Computed values

## InAuBa (space group P-6m2)
DFT-HSE06 results
single-crystal elastic constant C13: 25.61 GPa
single-crystal elastic constant C33: 38.02 GPa
single-crystal elastic constant C44: 17.17 GPa
ν_VRH: 0.329
v_L (polycrystal): 2.696 km/s
isotropic aggregate V_S: 1.361 km/s

## SnCaTeO6 (space group P312)
DFT-PBEsol results
single-crystal elastic constant C13: 53.69 GPa
single-crystal elastic constant C33: 105.7 GPa
single-crystal elastic constant C44: 42.88 GPa
ν_VRH: 0.285
v_L (polycrystal): 5.680 km/s
isotropic aggregate V_S: 3.114 km/s

## InSc6N7 (space group R-3)
DFT-PBEsol results
single-crystal elastic constant C13: 100.3 GPa
single-crystal elastic constant C33: 421.6 GPa
single-crystal elastic constant C44: 141.5 GPa
ν_VRH: 0.211
v_L (polycrystal): 8.962 km/s
isotropic aggregate V_S: 5.423 km/s

## Pt3Re (space group I4/mmm)
DFT-PBEsol results
single-crystal elastic constant C13: 250.3 GPa
single-crystal elastic constant C33: 480.6 GPa
single-crystal elastic constant C44: 196.1 GPa
polarization-averaged intraband plasma energy: 5.917 eV
ab-plane unscreened plasma frequency: 6.637 eV
Drude plasma energy ħω_p along the c axis: 4.114 eV

## Ca2BaSb2 (space group P-3m1)
DFT-r2SCAN results
single-crystal elastic constant C13: 20.76 GPa
single-crystal elastic constant C33: 43.82 GPa
single-crystal elastic constant C44: 24.62 GPa
ν_VRH: 0.257
v_L (polycrystal): 3.807 km/s
isotropic aggregate V_S: 2.178 km/s

## AlInMn (space group P42/mmc)
DFT-PBEsol results
remark: not the ground state
single-crystal elastic constant C13: 43.82 GPa
single-crystal elastic constant C33: 257.1 GPa
single-crystal elastic constant C44: 53.52 GPa
maximum atom-resolved spin moment: 1.839 Bohr magnetons
ν_VRH: 0.236
v_L (polycrystal): 5.285 km/s

## SrMg2Pd (space group R3m)
DFT-PBEsol results
single-crystal elastic constant C13: 21.76 GPa
single-crystal elastic constant C33: 40.43 GPa
single-crystal elastic constant C44: 15.32 GPa
polarization-averaged intraband plasma energy: 5.146 eV
ab-plane unscreened plasma frequency: 5.593 eV
Drude plasma energy ħω_p along the c axis: 4.108 eV

## AlHgSBr (space group P3m1)
rVV10 results
single-crystal elastic constant C13: 7.41 GPa
single-crystal elastic constant C33: 29.34 GPa
single-crystal elastic constant C44: 4.43 GPa
ν_VRH: 0.293